At the PBEsol level, TaNb3C4 [C2/m] (at 3 GPa) shows a DOS near E_F (about ±0.2 eV) of 0.351 states/eV per atom.
According to PBEsol, an atomically thin sheet of copper monoxide (fixed SnO cell) has a DOS near E_F (about ±0.4 eV) of 0.464 states/eV per atom.
At the PBEsol level, RuCuAl4 [P4/mmm] (-0.75% biaxial strain in the (110) plane) shows a DOS near E_F (about ±0.2 eV) of 0.342 states/eV per atom, an E(ε) − E(0) of 1.204 meV per atom and a mean in-plane normal stress in the tension-positive convention of -1.560 GPa.
According to PET-OMat-S (machine-learned potential), ordered AlP0.5Sb0.5 [#115] (uniaxial strain ε = +2.4% along [100]) (remark: without LO-TO splitting) has a highest Γ-point phonon frequency of 370 cm^-1.
According to revPBE, ordered Zr0.75Ti0.25O2 [#25] (remark: doubtful: it includes the strain energy of another functional's geometry) has a formation energy per atom of -3.15 eV per atom.
According to LDA, ordered PtSi0.25Ge0.75 [#107] has a DOS near E_F (about ±0.2 eV) of 0.169 states/eV per atom.
According to PBEsol, CrW2CN2 [#38] (uniaxial strain ε = -0.5% along [100]) has a longest C–X distance (X = first-shell neighbor) of 2.157 angstrom and a mean transverse strain ε_trans of 0.099 %.
According to PET-OMat-S (machine-learned potential), potarite (PdHg) [P4/mmm] (+3% biaxial strain in the (001) plane) has a minimum optical phonon frequency ω_min at the Γ point (imaginary modes negative) of 118.1 cm^-1.
According to GFN1-xTB (tight binding), ordered Ge0.8Sn0.2 [#119] has a C44 of 33.34 GPa, a Poisson's ratio (Voigt–Reuss–Hill average) of 0.320, a Vickers hardness predicted by an empirical model of 4.175 GPa, a polycrystalline longitudinal elastic wave velocity v_l of 4.452 km s⁻¹, a v_t (polycrystal) of 2.291 km s⁻¹ and a θ_D from elastic constants of 258.5 K.
At the PBEsol level, CaZn2P2 [P-3m1] (-3% uniaxial strain along [0001]) shows an a of 4.010 angstrom, a unit-cell parameter c of 6.531 angstrom, a mass per unit volume of 4.251 g cm⁻³, an avg. NN distance r_NN of 2.505 angstrom, a minimum distance from Zn to its nearest neighbors of 2.415 angstrom and a longest Zn–X distance (X = first-shell neighbor) of 2.464 angstrom. When unstrained CaZn2P2 (CaAl2Si2 type, P-3m1) is measured, a = 4.038, c = 6.836 Å (X-ray diffraction).
According to r²SCAN, ordered Sc0.5Al0.5N [#156] has a mean clamped-ion dielectric constant of 5.314, a mean long-wavelength refractive index of 2.305 and a linear birefringence (e-ray index minus o-ray index) of -0.022.
According to SevenNet-l3i5+D3(BJ) (machine-learned potential), ordered InSe0.5S0.5 [#160] (+3.38% [1-100]/[0001] shear strain) has an E(ε) − E(0) of 0.838 meV per atom and a stress in shear of 0.285 GPa.
According to HSE03, stannite Cu2HgGeS4 [#121] (under biaxial strain of +2.25% in the (001) plane, other dimensions fixed) has a theoretical bandgap energy of 0.71 eV. When unstrained Cu2HgGeS4 (high-temperature orthorhombic, Pmn21) is measured, the band gap is 1.6 eV.
According to HSE06, an atomically thin sheet of carbon (both in-plane lattice constants changed by -0.5%) has a theoretical bandgap energy of 0.00 eV.
According to SevenNet-0 (machine-learned potential), NbSi7C8 [#156] has a minimum optical phonon frequency ω_min at the Γ point (imaginary modes negative) of 68.40 cm^-1.
According to MACE-MPA-0 (machine-learned potential), Fe2PtNi [I4/mmm] (remark: without LO-TO splitting) has a highest Γ-point phonon frequency of 224 cm^-1.